Calculated properties

PdPtSe2 (No. 164) / PBE (remark: without LO-TO splitting) / top optical phonon 163 cm⁻¹